[r²SCAN+rVV10] iridium tribromide (C2/m, no. 12): enthalpy of formation = -0.6 eV per atom [experiment: formation enthalpy -33.1 kcal/mol (298 K)]
[SOGGA] Sc4PTeS2 (Imma, no. 74) (remark: doubtful: it includes the strain energy of another functional's geometry): enthalpy of formation = -1.5 eV per atom
[r²SCAN] YSc3Al4 (Im-3m, no. 229): enthalpy of formation = -0.4 eV per atom
[PBEsol] Rb2CoF4 (I4/mmm, no. 139): enthalpy of formation = -2.3 eV per atom
[AM05] ordered SrTe2.5Se0.5 (Cmm2, no. 35): enthalpy of formation = -0.8 eV per atom
[PBEsol] Fe3Ni8 (C2/m, no. 12): enthalpy of formation = -0.1 eV per atom
[r²SCAN] Cr8Ru (I4/mmm, no. 139): enthalpy of formation = 0.3 eV per atom
[OFR2] AuAgIn (I4mm, no. 107): enthalpy of formation = -0.1 eV per atom
[PET-OMat-S (machine-learned potential)] Ag2In (Cmcm, no. 63): enthalpy of formation = 0.0 eV per atom
[MACE-MPA-0 (machine-learned potential)] LaCuIn (P-62m): enthalpy of formation = -0.4 eV per atom
[HSE06] Cs2N3Br (P4/mbm, no. 127): enthalpy of formation = -0.7 eV per atom
[PBEsol] Pb2Sn4S3Se3 (P-3m1, no. 164): enthalpy of formation = -0.5 eV per atom